Computed values

Crystal & Space group & Method & Result \\
\hline
Ni4Pd5Cu & P4/mmm, #123 & DFT-r2SCAN & unscreened intraband plasma energy 6.24 eV; smallest principal value of unscreened ħω_p 5.68 eV; negative of the ratio of the real to the imaginary part of the permittivity at 633 nm 0.85; solar-weighted absorptance of an optically thick sample 27 %; luminous transmittance of a 10 nm thick film 25 %; hyperbolic bandwidth 0.00 eV \\
Ca3Zn2Ge2 & C2/m & DFT-r2SCAN & unscreened intraband plasma energy 3.46 eV; smallest principal value of unscreened ħω_p 1.96 eV; lowest plasmon energy 12.71 eV; solar-weighted absorptance of an optically thick sample 51 %; luminous transmittance of a 10 nm thick film 25 %; hyperbolic bandwidth 0.07 eV \\